Simulation summary

formula; symmetry; system; method; result
YScC3N6; P21/m; 2 + 2 superlattice; PET-OMAD-S (machine-learned potential); bulk modulus 110 GPa
Zn3Cd3SeSTe4; Pm; (1+1) SL; Stillinger-Weber (force field); "shear modulus (Hill average) 25.23 GPa; Young's modulus (Hill average) 65.95 GPa; highest zone-centre vibration of the computed cell 386.0 cm⁻¹; Poisson's ratio (Hill average) 0.307; longitudinal speed of sound in a polycrystal 4.013 km/s; transverse speed of sound in a polycrystal 2.118 km/s"
HgAgHf4N2; P-6m2; (1+1) SL; OFR2; density of states within about 0.4 eV of the Fermi level 0.421 states/eV per atom
In3AsSb2; F222; -; r2SCAN; "density 7.059 g/cm³; mean distance to the nearest neighbour 2.925 Å; lattice constant a 3.199 Å; lattice constant b 8.053 Å; lattice constant c 24.21 Å; mean distance from In to its 6 nearest neighbours 3.041 Å"